Simulation summary

We ran r²SCAN+rVV10 on acetylacetone (enol) adsorbed on bare wurtzite ZnO(10-10) (coverage 0.75 per nm², intact) (remark: at best metastable, as a reacted form is lower in r2SCAN+rVV10) and found that its largest Δd(O-H) on adsorption is -0.047 Å.